Calculated properties

DFT (PBEsol) run on ZnMg3O4 in R-3m finished: minimum optical phonon frequency ω_min at the Γ point (imaginary modes negative) = 126.2 cm^-1, average lattice thermal conductivity at 300 K = 11.13 W/m·K, lattice thermal conductivity perpendicular to the c axis at 300 K = 13.98 W/m·K, lattice thermal conductivity in the c direction at 300 K = 5.424 W/m·K, mean κ_lat of the monoisotopic crystal at T = 300 K = 11.60 W/m·K
r2SCAN meta-GGA run on Zn3Se2Te in Imm2 finished: calculated band gap Eg = 1.57 eV
DFT (PBEsol) run on AlNi3Ti2 in P4/mmm finished: volume per atom = 12.7 Å³ per atom
PET-OMAD-S (machine-learned potential) run on GeSi4 in Imma finished: Hill-averaged shear modulus GH = 48.03 GPa, polycrystalline Young's modulus (Hill) = 120.9 GPa, VRH Poisson's ratio = 0.258, hardness (Vickers, empirical estimate) = 7.253 GPa, polycrystalline longitudinal sound velocity = 7.014 km/s, polycrystalline transverse sound velocity = 4.005 km/s; vs expt.: Si0.8Ge0.2 (alloy, Fd-3m): Young's modulus 141 GPa (polycrystal, n-type, spark plasma sintered, nanoindentation), Poisson's ratio 0.235 (polycrystal, n-type, ball milled and hot pressed), nanoindentation hardness 13.7 GPa (polycrystal, n-type, spark plasma sintered)
PET-OMat-S (machine-learned potential) run on Ni2Co4ScLaC2 in I4/mmm finished: formation energy from the elements = -0.14 eV per atom
HSE06 hybrid DFT run on Nb2Ag4TlKS8 in Pm (remark: doubtful) finished: electron band mass = 1.56 m_e
DFT (PBEsol) run on SnPb3Se3Te in R3m finished: volume per atom = 29.1 Å³ per atom
HSE06 hybrid DFT run on ZnRhHfSc in P4mm finished: calculated band gap Eg = 0.00 eV
r2SCAN+rVV10 run on PtGeSe2Te2 in P-1 (remark: doubtful: it relaxed to a cell whose proportions differ from the given one's by over 8%) finished: volume per atom = 24.8 Å³ per atom
DD-r2SCANH run on Zn2HgCdS4 in R3m, uniaxial [11-20] strain of -4.5%, laterally clamped finished: calculated band gap Eg = 1.95 eV
MACE-MPA-0 (machine-learned potential) run on In2PSb in I-42d finished: formation energy from the elements = -0.16 eV per atom
PET-OMat-S (machine-learned potential) run on AlCuIrNb in F-43m finished: incompressibility = 192 GPa
DFT (PBEsol) run on Zn2CdBe2S5 in R3m finished: electron band mass = 0.23 m_e
r2SCAN+rVV10 run on Rh3Sc in P63/mmc finished: average DOS within approximately ±0.2 eV of the Fermi level = 0.690 states/eV per atom
r2SCAN+rVV10 run on NiSbTe in P3m1 (remark: without LO-TO splitting) finished: highest Γ-point phonon frequency = 228 cm^-1
r2SCAN meta-GGA run on AlYPAs in P3m1 finished: average high-frequency dielectric constant = 8.030, orientationally averaged refractive index in the long-wavelength limit = 2.834
BEEF-vdW run on ZnLiSO4F in C2/c finished: directionally averaged hole effective mass (harmonic mean) = 1.664 m_e
DFT-LDA run on ZnAgNiSr in R3m finished: volume per atom = 20.2 Å³ per atom
DD-r2SCANH+SOC run on Al5AsSb4 in R3m finished: calculated band gap Eg = 1.08 eV
r2SCAN+SOC run on Ga2LaGe2 in P-3m1 finished: volume per atom = 22.8 Å³ per atom
DFT (PBEsol) run on V3RuN in Pm-3m (remark: without LO-TO splitting) finished: highest Γ-point phonon frequency = 745 cm^-1
SOGGA run on AlGaMgSeS2Te in P1, -1.6% (001) biaxial strain finished: calculated direct band gap = 1.992 eV
SCAN run on HfAuAl in F-43m finished: electron band mass = 0.38 m_e
r2SCAN meta-GGA run on InPt2Sc in I-4m2 finished: average DOS within approximately ±0.2 eV of the Fermi level = 0.321 states/eV per atom, Fermi-surface average of vF = 6.721 10⁵ m/s, free-carrier plasma energy averaged over all directions = 4.816 eV, intraband plasma frequency ωp (E ∥ ab) = 5.252 eV, Drude plasma energy ħω_p along the c axis = 3.800 eV, (ρλ)_avg over directions = 15.44 10⁻¹⁶ Ω m²